Computed values

1. HgAl₂GeAs₄ (I4̄2m): HSE06 computed E_gap 1.25 eV
2. MgGa2GeP4 (I-42m): HSE06 computed E_gap 2.22 eV
3. PbAl2O4 (P21): r2SCAN computed E_gap 4.06 eV
4. Ca₂Sb₂Te₂S₃ (P3̄m1): r2SCAN+rVV10 computed E_gap 1.18 eV
5. Sr₃Pb₂Ti₆SnO₁₈ (Amm2): SCAN computed E_gap 1.54 eV
6. BeCN2 (Cmc21), start: r²SCAN: GW (G₀W₀@r2SCAN) computed E_gap 2.50 eV
7. ordered Mg₀.₅Cd₀.₅I₂ (I4̄): r2SCAN+rVV10 computed E_gap 3.25 eV
8. Pt₄SnGe₃Te₄ (R3): HSE06 computed E_gap 0.40 eV
9. AgZn₂AlSe₄ (I4̄): HSE06+D3 computed E_gap 2.22 eV
10. RuO₂H (P2₁): r2SCAN computed E_gap 0.00 eV
11. KPrS2 (R-3m): HSE06 (remark: 4f levels left out) computed E_gap 3.12 eV
12. Mo₈BS₁₆Br₃ (R32): HSE06 computed E_gap 1.65 eV
13. NF3 (P63mc): HSE06 computed E_gap 9.17 eV
14. Cr₂PN₃ (Cmc2₁): HSE06 computed E_gap 2.09 eV
15. Al3S4 (Fd-3m): r2SCAN computed E_gap 0.00 eV
16. La₂MgTiO₆ (P2₁/c): HSE06 computed E_gap 4.94 eV